Simulation summary

TM gives a nanosheet of CdPSe2S in C2/m (1 layer) an ionization potential (IP) of 5.84 eV.
DFT-r2SCAN gives a (100)-oriented surface of MgZnTe2 in Pna21 (11.4 Å film) an ionization potential (IP) of 5.77 eV.
PBEsol+D3 predicts that a sheet of InSbO3 in R-3 (2 layers) has an ionization potential (IP) of 5.37 eV.
DFT-r2SCAN predicts that a (110)-oriented surface of RbNa4I5 in C2/m (8.8 Å film) has an ionization potential (IP) of 6.08 eV.
DFT-HSE06 predicts that a (001)-oriented surface of zinc metatitanate in P-1 (10.0 Å film) has an ionization potential (IP) of 8.42 eV.
DFT (LDA) predicts that a (001)-oriented surface of calcium metagermanate in C2/c (5.4 Å film) has an ionization potential (IP) of 6.23 eV.
DFT-HSE06 gives the (010) surface of OsBiSe in P21/c (6.4 Å film) an ionization potential (IP) of 4.83 eV.
DFT-PBEsol predicts that a (110)-oriented surface of antimony oxysulfide in Cmc21 (3.7 Å film) has an ionization potential (IP) of 5.70 eV.